Simulation summary

Calculations on Al3PAs2 (Imm2) with PBEsol (remark: doubtful) yield an electron band mass of 0.31 m₀.